DFT results

crystal & space group & system & functional & remark & result \\
\hline
the reaction Ni(cyclo[C(CHCH3)CHCHCHCH])* → Ni* + cyclo[C(CHCH3)CHCHCHCH]* on Al-terminated Ni2Al3(10-11) & - & - & rev-vdW-DF2 & the surface itself rearranges & Ni-C separation at the saddle point for the dissociating bond 2.65 Å; magnitude of the imaginary vibrational wavenumber at the saddle point, slab kept rigid 84 cm^-1; net Bader charge of the adsorbate at the transition state -3.00 e; ZPE correction to E$_{a}$,fwd -0.04 eV \\
Ga3AlP4 & P-43m & interstitial Ni, an ordered alloy, with the pure elements as reservoirs & r2SCAN with HSE06 band edges & a lower state may be missing; not checked against measurements & formation energy (E$_{F}$ = E$_{g}$/2) 1.33 eV; most stable charge state with the Fermi level at midgap 0.00 e \\
a-SiO$_{2}$ surface at a coverage of 4.1 OH/nm² & - & band of the antisymmetric Si-O stretch of O bonded to two Si (one mode per cell) at the reacting site after the step O-H* + SiMe3(OEt) → O-SiMe2(OEt)* + CH4, in-plane cell area of 1.5 nm² & PBEsol & one small patch, and a learned potential made the glass; the product may have lower forms & d$_{avg}$ of the bonds involved in the stretching mode 1.629 Å \\
polar orthorhombic (Pca21) Hf0.5Zr0.5O2 with K on 6.25% of the cation sites and compensating vacancies on 4.69% of the O sites & - & stress-free, one quasi-random Hf15Zr15K2O61 cell, single domain, axis 1 the long one and 3 along the polarization as counted from fluorite & PBEsol & not checked against measurements; a more distorted form of the stress-free polar phase is lower & elastic tensor component C$_{44}$ 75 GPa; elastic tensor component C$_{55}$ 74 GPa; elastic tensor component C$_{66}$ 98 GPa \\